Simulation summary

## Na₂LiBiO₄ in Fmmm
DD-r2SCANH results
lowest photon energy hν with α ≥ 10 μm⁻¹: 3.840 eV
optical reflectivity at a wavelength of 589 nm: 10.56 %
refractive index at 589 nm: 1.963
extinction coefficient at 589 nm: 0.000
refractive index at 193 nm: 1.796
extinction coefficient at 193 nm: 0.266